First-principles data

compound	symmetry	system	functional	remark	change in defect formation energy at +1.5% volumetric strain under hydrostatic deformation, charge state -1, Fermi level at the VBM [meV]	change in defect formation energy at +2% biaxial strain in the (001) plane, most favorable orientation, charge state -1, Fermi level at the VBM [meV]	ΔE_form (+1% strain, uniaxial stress ∥ [110], q = -1, E_F at VBM, most stable orientation) [meV]
zinc-blende GaAs	F-43m	Mo on Ga's site, in its lowest form at each charge	HSE06 hybrid DFT	a charge isn't stable at this strain	-14	-165	-40